DFT results

Task: estimate the DFT-r2SCAN result for B substituting for C (next to 5 Hf and 1 Ti) in Hf2TiC3 in I4/mmm (1 in 15).
Answer: cell parameter a 3.232 Å, unit cell dimension c 13.63 Å, mean distance between the dopant and its 6 nearest neighbours 2.324 Å and relative variation of the volume per atom 0.705 %